Simulation summary

[HSE06 on r2SCAN geometries] amorphous InGaZnO4 quenched at 270 K/ps, Ga atom (bonded to 4 O; 2.52 Å from the defect) at an O vacancy (charge +2; the missing O was bonded to 1 Ga and 2 Zn; nearest metals Zn at 2.2 Å, Zn at 2.4 Å, Ga at 2.5 Å, Ga at 2.7 Å and Ga at 2.7 Å) (remark: such values missed their lab check; a learned potential made the glass; includes a lasting rearrangement of the glass): gallium-71 quadrupolar coupling C_Q = 27.3 MHz